Computed values

crystal, space group, method, bulk modulus K [GPa]
SnAg2BeS4, #121, PET-MAD-S 1.6 (machine-learned potential), 61